Calculated properties

crystal  symmetry  system  theory  result
CaO4Pt2  P4_2/mmc  -  r2SCAN  elastic shear modulus 45 GPa; Young modulus 117 GPa
CsGa3Sb4  C222  (010) surface  r2SCAN+rVV10  surface energy 0.3 J/m^2
MgP4Si2Zn  I-4  -  r2SCAN+rVV10  net magnetic moment μ 0.0 μB per atom
YMnGa  Imma  -  r2SCAN  highest magnetic moment on any atom 3.80 Bohr magnetons; magnetisation μ0M 0.00 T; magnitude of the spin polarisation of the Fermi-level density of states 0.00 %; lowest energy among non-FM spin configurations, referenced to FM -71 meV per magnetic atom
Co3Mn  Fm-3m  -  r2SCAN  V/N 12 Å³ per atom
Mo4O14Zr  P-1  -  rev-vdW-DF2  V/N 15 Å³ per atom
B2CrP4  P6_3/mmc  -  HSE06  theoretical energy gap 0.5 eV
AlGeTaO6  P42nm  -  r2SCAN  density ρ 6.97 g/cm3; E_compound − E_competing phases 37 meV atom⁻¹; crystal binding energy relative to isolated atoms 6.32 eV per atom